Computed values

r²SCAN-D4/SMD//B3LYP-D4 gives the SiON wet-etch step in which F⁻ cleaves the Si-N bond of the model cluster Si(OSiH3)2(NH2)-NHSiH3 in water (3 additional explicit H₂O, etchant at 1 mol L⁻¹, associative reaction path) (remark: this method missed its lab check) a ΔG(separated reactants → adduct IM3) at 25 °C of 20.6 kJ/mol, a Gibbs free energy change from the separated reactants to the fourth intermediate (an adduct) at 25 °C of 38.7 kJ/mol, a ΔG for forming the fifth intermediate, an adduct, from the separate reactants at 25 °C of 45.1 kJ/mol, a free energy of the sixth transition state (Si-N bond breaking) relative to the isolated reactants at 25 °C of 46.7 kJ/mol and a product-complex free energy at 25 °C, referenced to the free reactants of -4.3 kJ/mol.
RPBE//rev-vdW-DF2 predicts that the reaction Rh(CH2CHCHCH2)(Cp)* + O* → Rh(Cp)* + CH2CHCHCH2O* on Rh(111) (remark: DFT didn't follow the whole path) has an activation energy Ea (reference: reactants adsorbed separately) of 2.58 eV.
rev-vdW-DF2 predicts that atomic Al adlayer on Ir(211) (cell cross-section 1.09 nm^2) has a φ (coverage 16.4 nm⁻²) of 4.73 eV and a mean atoms-in-molecules (Bader) net charge per adsorbate at 16.4 per square nanometre of 1.03 e.
DFT-r2SCAN gives phosphorus substituted for tungsten at the (114)[1-10] symmetrical tilt grain boundary in C11b-structured WSi2 (replacing W at the most compressed boundary site, coverage of one solute atom per 0.82 nm²) (remark: not checked against measurements) an impurity segregation energy with respect to a substitutional lattice site in bulk WSi2 (negative if bound) of -0.90 eV.
scalar-relativistic r²SCAN predicts that a pair of neutral Ba and Lu atoms in vacuum (lowest electronic state found, relative to the separated-atom limit) (remark: not checked against measurements) has an interaction potential at an internuclear distance of 1.5 Å of 40.93 eV, an interaction potential at an internuclear distance of 1.6 Å of 28.11 eV, an interaction potential at an internuclear distance of 1.8 Å of 13.15 eV, an interaction potential at an internuclear distance of 2 Å of 6.006 eV, an interaction potential at an internuclear distance of 2.2 Å of 2.517 eV and an interaction potential at an internuclear distance of 2.4 Å of 0.654 eV.
HSE06 (relaxed in HSE06) gives substitutional N at the O site in a-InGaZnO with In:Ga:Zn = 2:3:1 (O site, d(O–Ga) = 1.95, 2.12 Å and d(O–In) = 2.13, 2.30 Å in the pristine structure) (remark: a learned potential made the glass; not checked against measurements, and a related check on crystals missed; one site in one model) an effective correlation energy U of -0.45 eV.
r²SCAN+rVV10//rev-vdW-DF2 gives adsorbed AlBr on Mo(110) (remark: the same calculation in rev-vdW-DF2 missed its lab check on binding energies; some starts fell apart, so it may be short-lived) a ΔG_ads (harmonic approximation, 200 °C, 10 Pa) of -2.03 eV, a ΔG_ads (harmonic approximation, 300 °C, 10 Pa) of -1.79 eV and a ΔG_ads (harmonic approximation, 400 °C, 10 Pa) of -1.55 eV.
DFT-r2SCAN predicts that a Ga atom (bonded to 4 O; to 5 O without the defect; 2.41 Å from the defect) at an O vacancy (charge 0; the missing O was bonded to 2 In and 2 Ga; nearest metals In at 2.1 Å, In at 2.1 Å, Ga at 2.1 Å, Ga at 2.4 Å and In at 3.5 Å) in amorphous oxide with a metal composition of In:Ga:Zn = 3:2:1 (remark: not checked against measurements; a learned potential made the glass; with the core hole its sign may differ) has an initial-state chemical shift of the Ga 1s binding energy from its mean in the defect-free film of 0.00 eV and a Ga 1s binding energy shift in the initial-state approximation, relative to the same atom without the defect of 0.03 eV.
DFT (LDA) predicts that vacancy-compensated Be-doped ZrO2 (monoclinic, P21/c) with 9.38% Be on cation sites and 4.69% vacancies on O sites (zero stress, one Zr29Be3O61 special quasirandom structure (SQS)) (remark: not checked against measurements) has a shortest lattice parameter of the pseudocubic cell of 5.090 Å, a middle pseudocubic lattice parameter of 5.143 Å and a long-axis lattice parameter of the pseudocubic cell of 5.256 Å.
r²SCAN-D4//ωB97X-D3(BJ) predicts that the gas-phase ion-pair formation e⁻ + InH2(tBu) → InH2⁻ + tBu⁺ + e⁻ (remark: not checked against measurements) has a reaction threshold energy from thermochemistry at 0 K of 7.35 eV.
rev-vdW-DF2 predicts that solid Mo(iPr-amd)(C5Me5)(NtBu) (molecular P212121 phase with a 4-formula-unit primitive cell) (remark: this method missed its lab check on differences between like compounds; this functional's sublimation energies depend on the pseudopotentials) has a sublimation energy excluding zero-point and thermal contributions of 132.4 kJ/mol, a subl. enthalpy (298 K, ΔE_static − 2RT approximation) of 127.4 kJ/mol, a rigid-molecule static sublimation energy (in-crystal molecular geometry) of 136.1 kJ/mol and a negative of the intramolecular strain energy in the crystal of -3.7 kJ/mol.
B2GP-PLYP-D3(BJ)//ωB97X-D3(BJ) predicts that the dipolar dissociation (DD) channel e⁻ + WF2(NH2) → [NH2]⁻ + [WF2]⁺ + e⁻ (gas phase) (remark: not checked against measurements; a ground state's spin is unsure) has a reaction threshold energy from thermochemistry at 0 K of 11.77 eV.